First-principles data

| crystal | symmetry | functional | remark | alloy formation enthalpy from the I41/a parent compounds BaAu2O4 and SrAu2O4 [meV/atom] |
|---|---|---|---|---|
| Au4BaO8Sr | I-4 | DFT-LDA | doubtful: it includes the strain energy of another functional's geometry | 4.910 |